DFT results

| formula | space group | case | theory | remark | surface formation energy [J/m2] |
|---|---|---|---|---|---|
| La3MgBi5 | P6_3/mcm | (11-20) slab | DFT (PBEsol) | - | 0.67 |
| barium tungstate-II | - | (101) slab | r2SCAN meta-GGA | perhaps lowered by a distortion | 0.56 |
| Ta11Al4 | P2/m | (011) slab | r2SCAN meta-GGA | - | 2.57 |
| TlSc3N2 | P6_3/mmc | (10-12) slab | r2SCAN meta-GGA | - | 1.45 |
| YCrTeO6 | P-31c | (10-12) slab | r2SCAN+U | - | 1.33 |
| Zn16SnSi16Sb31 | C2 | (11-1) slab | r2SCAN meta-GGA | - | 0.63 |
| Ag2ZnSnTe4 | I-4 | (110) surface | r2SCAN meta-GGA | may be polar | 0.35 |
| CrNi27Si26 | Pm-3m | (110) slab | r2SCAN meta-GGA | - | 0.66 |
| Pd5Al2Si | Pbam | (031) surface | r2SCAN meta-GGA | - | 1.56 |
| W2B3 | Imm2 | (114) slab | r2SCAN meta-GGA | - | 2.76 |
| PbMg3Ga8Sn4N16 | I-4m2 | (102) slab | r2SCAN meta-GGA | may be polar | 1.55 |
| VO2 (vanadium dioxide) | C2 | (100) slab | r2SCAN meta-GGA | - | 0.82 |
| 4H-tin disulfide | P6_3mc | (0001) slab | r2SCAN meta-GGA | - | 0.03 |
| cubic quadruple perovskite SrMn7O12 | - | (211) slab | r2SCAN meta-GGA | - | 1.33 |
| Sr5W3O14 | Cc | (001) slab | r2SCAN meta-GGA | - | 0.93 |
| Ti2WGa | Fm-3m | (111) slab | r2SCAN meta-GGA | - | 2.41 |
| ScMn2B2 | I4/mmm | (114) slab | r2SCAN meta-GGA | - | 2.58 |
| La2Cu2Ge3 | Cmcm | (112) slab | r2SCAN meta-GGA | - | 0.95 |
| MnFe2Co3 | P4/mmm | (001) surface | r2SCAN meta-GGA | - | 2.38 |
| ScGe2 (scandium digermanide) | Cmcm | (010) slab | r2SCAN+rVV10 | - | 1.48 |
| SnV6O12 | R-3 | (11-20) slab | r2SCAN meta-GGA | perhaps lowered by a distortion | 0.95 |
| Rb6SBr4 | R-3c | (11-20) slab | r2SCAN+rVV10 | perhaps lowered by a distortion | 0.27 |
| PdPt3 | I4/mmm | (213) slab | r2SCAN meta-GGA | - | 1.83 |
| Zr5ZnSb3 | P6_3/mcm | (10-10) slab | r2SCAN meta-GGA | - | 1.24 |
| Zr6ON5 | C2/m | (131) slab | r2SCAN meta-GGA | - | 1.51 |
| LuSiB | P-6m2 | (0001) surface | r2SCAN meta-GGA | - | 1.81 |
| Hg8Zn3FeTe12 | P1 | (011) surface | r2SCAN+rVV10 | - | 0.30 |
| Sc6Ga3O2 | I4/mmm | (001) slab | r2SCAN+rVV10 | - | 1.06 |
| Ti5CuBi3 | P6_3/mcm | (11-20) slab | r2SCAN+rVV10 | - | 1.42 |
| Ni6InSi | P4/mmm | (001) slab | r2SCAN meta-GGA | - | 1.71 |
| Hf3SnC2 MAX phase | - | (10-10) slab | r2SCAN meta-GGA | - | 1.94 |
| Lu2Ir5B4 | Fmmm | (010) slab | r2SCAN meta-GGA | - | 2.04 |